Computed values

Calculations on rhombohedral NiIr2Pd (R-3m) with r²SCAN yield an atomic volume of 14 A^3/atom.
Calculations on tetragonal Mg3VIr4 (P4/mmm) with r²SCAN yield a calculated Eg^SOC of 0.00 eV.
Calculations on monoclinic NaBiMgS3 (P21/m) with r²SCAN yield an electron band mass of 0.39 m_e.
With r²SCAN+rVV10, we obtain for rhombohedral Rb3Ag3MgCl8 (R-3m) a basal-plane hole effective mass of 4.1 m_e and an effective hole mass along the crystallographic c axis of 9.0 m_e.
With r²SCAN, we obtain for Sm3Si6N11 (P4bm) an average Bader volume per Sm atom of 16.2 Å³, an average Bader volume per Si atom of 3.1 Å³ and an average Bader volume per N atom of 16.0 Å³.
With r²SCAN, we obtain for tetragonal Ta5VRh2 (P-4m2) a width of the hyperbolic region of 0.00 eV and an average interband ε₂ between 800 and 2500 nm of 59.
With r²SCAN, we obtain for tetragonal Sc2Pt3AuSi4 (P-4m2) (remark: metallic, and in good metals electrons carry most of the heat) a B/G of 5.05, a longitudinal wave velocity of 4.59 km s⁻¹, a shear sound velocity of 1.82 km s⁻¹, a Debye-averaged speed of sound of 2.06 km s⁻¹, a Debye temp. of 240 K and a κph,min of 0.70 W/(m·K).
With r²SCAN, we obtain for monoclinic Li2AlO(BO3) (P21/c) a bandgap pressure coefficient αP of 83.7 meV/GPa, a calculated dE_g/d ln V of -5.29 eV, a calculated volume deformation potential of the minimum direct band gap of -4.97 eV and a bulk modulus under hydrostatic loading of 63.2 GPa.
Calculations on hexagonal Y2Fe17N3 (P63/mmc) with r²SCAN yield a shortest Fe–N bond length of 1.88 Å, a nearest-neighbour spacing d(Fe–Fe) of 2.39 Å and a shortest Y–N bond length of 2.45 Å.
Calculations on orthorhombic MnCo2Zn (Imm2) with r²SCAN yield a Mn 3d electron count per atom (filled states) of 5.8, a barycentre of the filled part of the Mn 3d band referenced to the Fermi energy of -2.47 eV, a Co 3d electron count per atom (filled states) of 7.8, a barycentre of the filled part of the Co 3d band referenced to the Fermi energy of -2.54 eV, a Zn 3d electron count per atom (filled states) of 9.9 and a barycentre of the filled part of the Zn 3d band referenced to the Fermi energy of -7.45 eV.
Calculations on orthorhombic ScCmO3 (Pnma) with r²SCAN shifted to the HSE06 gap yield a direct absorption edge (α = 1 μm⁻¹) of 5.84 eV, a calculated offset of the absorption onset above the band gap of 0.12 eV, a direct absorption edge (α = 10 μm⁻¹) of 6.02 eV, an optical absorption coefficient for vertical transitions at a wavelength of 589 nm of 0.00 per μm and an ideal PCE at 0.5 μm absorber thickness (direct transitions only) of 0.0 %.
Calculations on tetragonal Zr2Pd2Ag2InAl (P-4m2) with r²SCAN yield an interband ε2 at 3 eV of 11 and an interband ε2 at 5 eV of 12.